Simulation summary

According to r2SCAN with a full core hole, an O atom (neighbours Ga at 1.83 Å (which has 4 O), In at 2.11 Å (5 O), Zn at 2.18 Å (4 O), In at 2.33 Å (6 O); 1.65 Å from the defect) at an O vacancy (charge +2; the missing O was bonded to 1 In, 2 Ga and 1 Zn; nearest metals Zn at 2.2 Å, Ga at 2.3 Å, Ga at 2.4 Å, In at 2.5 Å and Zn at 3.4 Å) in a-InGaZnO (In:Ga:Zn = 3:1:2) (1 eV broadening, energy scale calibrated to ZnO's measured peak) (remark: not checked against measurements; a learned potential made the glass) has a peak cross-section of the O K-edge absorption (1st of 3 peaks) of 1.04 Mb, a peak cross-section of the O K-edge absorption (2nd of 3 peaks) of 0.99 Mb and a peak cross-section of the O K-edge absorption (3rd of 3 peaks) of 0.42 Mb.